a shorted capacitor of polar (Pca21) Hf0.5Zr0.5O2 (111) between N-ended VN(111) electrodes, 6 cation planes thick, ordered alloy, rock-salt VN strained to fit the film, abrupt single-domain model, polarization counted from cubic fluorite, at the interface that the polarization points away from; r²SCAN+rVV10 (remark: not checked against measurements; the electrode is strained by up to 6.9%; an electrode reconstructed); number of contacts per unit area between film Zr and electrode V atoms: 2.2 per nm²; shortest Zr(film)–V(electrode) distance: 3.67 angstrom; mean interfacial bond length between film Zr and electrode V: 3.67 angstrom